Computed values

- SrHf3N4 (strontium hafnium nitride) (P6_3/mmc, #194): r²SCAN mean Bader basin volume (Sr) 15.8 Å³, mean Bader basin volume (Hf) 11.1 Å³, mean Bader basin volume (N) 13.3 Å³
- La6CoPt2Br3 (lanthanum cobalt platinum bromide) (C2/m, #12): r2SCAN+rVV10 mean Bader basin volume (La) 25.0 Å³, mean Bader basin volume (Co) 26.3 Å³, mean Bader basin volume (Pt) 34.6 Å³, mean Bader basin volume (Br) 36.3 Å³
- Rb3CuF7 (rubidium copper fluoride) (P4/mbm, #127): r²SCAN mean Bader basin volume (Rb) 24.8 Å³, mean Bader basin volume (Cu) 6.4 Å³, mean Bader basin volume (F) 14.9 Å³
- intermetallic VRuIr2 (Ama2, #40): r²SCAN mean Bader basin volume (V) 8.6 Å³, mean Bader basin volume (Ru) 14.1 Å³, mean Bader basin volume (Ir) 16.0 Å³
- intermetallic Mg5In4 (P6_3/mcm, #193): r²SCAN mean Bader basin volume (Mg) 8.6 Å³, mean Bader basin volume (In) 41.3 Å³
- Pd2CrSe6 (palladium chromium selenide) (C2/m, #12): r2SCAN+rVV10 mean Bader basin volume (Pd) 15.4 Å³, mean Bader basin volume (Cr) 10.5 Å³, mean Bader basin volume (Se) 25.3 Å³
- Cu15Zn4Ge (copper zinc germanide) (P4/mmm, #123): r²SCAN mean Bader basin volume (Cu) 11.9 Å³, mean Bader basin volume (Zn) 11.7 Å³, mean Bader basin volume (Ge) 14.6 Å³
- intermetallic Nb2Fe3Cu (P6_3/mmc, #194): r²SCAN mean Bader basin volume (Nb) 15.0 Å³, mean Bader basin volume (Fe) 12.7 Å³, mean Bader basin volume (Cu) 12.8 Å³
- Ti3Ga (I4/mmm): r²SCAN mean Bader basin volume (Ti) 14.3 Å³, mean Bader basin volume (Ga) 22.7 Å³
- RbLi7Ge8 (rubidium lithium germanide) (P6_3mc, #186): r²SCAN mean Bader basin volume (Rb) 30.9 Å³, mean Bader basin volume (Li) 4.1 Å³, mean Bader basin volume (Ge) 34.5 Å³
- Gd2Mo3O12 (gadolinium molybdenum oxide) (P-42_1m, #113): r²SCAN mean Bader basin volume (Gd) 14.9 Å³, mean Bader basin volume (Mo) 11.5 Å³, mean Bader basin volume (O) 17.8 Å³
- intermetallic SrPt2ZnIn (I-4m2, #119): r²SCAN mean Bader basin volume (Sr) 18.4 Å³, mean Bader basin volume (Pt) 27.3 Å³, mean Bader basin volume (Zn) 15.2 Å³, mean Bader basin volume (In) 19.0 Å³
- Hf4C2SeS (P-6m2, #187): r²SCAN mean Bader basin volume (Hf) 12.5 Å³, mean Bader basin volume (C) 14.5 Å³, mean Bader basin volume (Se) 23.0 Å³, mean Bader basin volume (S) 20.9 Å³
- Bi2CoSnO6 (bismuth cobalt tin oxide) (P2_1/c, #14): r2SCAN+U mean Bader basin volume (Bi) 16.9 Å³, mean Bader basin volume (Co) 9.3 Å³, mean Bader basin volume (Sn) 9.8 Å³, mean Bader basin volume (O) 12.6 Å³
- MnFeIrGe (Pmn21): r²SCAN mean Bader basin volume (Mn) 10.0 Å³, mean Bader basin volume (Fe) 11.2 Å³, mean Bader basin volume (Ir) 18.9 Å³, mean Bader basin volume (Ge) 13.0 Å³
- Li2Ca2US6 (C2/m): r²SCAN mean Bader basin volume (Li) 4.0 Å³, mean Bader basin volume (Ca) 13.3 Å³, mean Bader basin volume (U) 17.1 Å³, mean Bader basin volume (S) 33.4 Å³
- CaCu3Ir4O12 (calcium copper iridium oxide) (Im-3, #204): r²SCAN mean Bader basin volume (Ca) 11.0 Å³, mean Bader basin volume (Cu) 9.5 Å³, mean Bader basin volume (Ir) 12.0 Å³, mean Bader basin volume (O) 10.0 Å³
- BaSrSeS (R3m, #160): r2SCAN+rVV10 mean Bader basin volume (Ba) 27.4 Å³, mean Bader basin volume (Sr) 19.7 Å³, mean Bader basin volume (Se) 41.4 Å³, mean Bader basin volume (S) 37.4 Å³
- NpO2Br (P21/m): r2SCAN+rVV10 mean Bader basin volume (Np) 15.7 Å³, mean Bader basin volume (O) 14.3 Å³, mean Bader basin volume (Br) 36.9 Å³
- SrCuSb (strontium copper antimonide) (P6_3/mmc, #194): r2SCAN+rVV10 mean Bader basin volume (Sr) 19.6 Å³, mean Bader basin volume (Cu) 20.1 Å³, mean Bader basin volume (Sb) 37.3 Å³
- CaZnSb2 (calcium zinc antimonide) (Pnma, #62): r2SCAN+rVV10 mean Bader basin volume (Ca) 14.9 Å³, mean Bader basin volume (Zn) 16.7 Å³, mean Bader basin volume (Sb) 35.0 Å³
- intermetallic GdPt2In (P6_3/mmc, #194): r²SCAN mean Bader basin volume (Gd) 16.6 Å³, mean Bader basin volume (Pt) 23.6 Å³, mean Bader basin volume (In) 18.1 Å³
- intermetallic Fe4CoRh3 (P4/mmm, #123): r²SCAN mean Bader basin volume (Fe) 10.5 Å³, mean Bader basin volume (Co) 12.2 Å³, mean Bader basin volume (Rh) 16.4 Å³
- La7RuCl12 (lanthanum ruthenium chloride) (R-3, #148): r2SCAN+rVV10 mean Bader basin volume (La) 23.6 Å³, mean Bader basin volume (Ru) 32.8 Å³, mean Bader basin volume (Cl) 34.7 Å³
- CsRb2TlBr4 (cesium rubidium thallium bromide) (P2/m, #10): r2SCAN+rVV10 mean Bader basin volume (Cs) 39.1 Å³, mean Bader basin volume (Rb) 29.7 Å³, mean Bader basin volume (Tl) 35.6 Å³, mean Bader basin volume (Br) 46.5 Å³
- TaNbCAs (P-3m1, #164): r²SCAN mean Bader basin volume (Ta) 12.5 Å³, mean Bader basin volume (Nb) 12.5 Å³, mean Bader basin volume (C) 11.9 Å³, mean Bader basin volume (As) 20.3 Å³
- (NHXeSF5)(AsF6) (P-1, #2): r2SCAN+rVV10 mean Bader basin volume (As) 5.0 Å³, mean Bader basin volume (N) 12.5 Å³, mean Bader basin volume (H) 2.3 Å³, mean Bader basin volume (Xe) 32.0 Å³, mean Bader basin volume (S) 3.2 Å³, mean Bader basin volume (F) 14.1 Å³
- K2NdP2S7 (P2_1/c, #14): r2SCAN+rVV10 mean Bader basin volume (K) 21.8 Å³, mean Bader basin volume (Nd) 19.0 Å³, mean Bader basin volume (P) 10.1 Å³, mean Bader basin volume (S) 31.0 Å³
- La2Pd2Al (Immm): r²SCAN mean Bader basin volume (La) 23.3 Å³, mean Bader basin volume (Pd) 25.2 Å³, mean Bader basin volume (Al) 19.4 Å³
- Li2NpSnBr8 (lithium neptunium tin bromide) (P-1, #2): r2SCAN+U mean Bader basin volume (Li) 4.0 Å³, mean Bader basin volume (Np) 19.7 Å³, mean Bader basin volume (Sn) 24.1 Å³, mean Bader basin volume (Br) 42.0 Å³
- C13H7Cl3O2 (P-1, #2): r2SCAN+rVV10 mean Bader basin volume (C) 9.8 Å³, mean Bader basin volume (H) 6.6 Å³, mean Bader basin volume (O) 15.5 Å³, mean Bader basin volume (Cl) 30.0 Å³
- LaRhSi3 (I4mm): r²SCAN mean Bader basin volume (La) 20.3 Å³, mean Bader basin volume (Rh) 20.9 Å³, mean Bader basin volume (Si) 16.3 Å³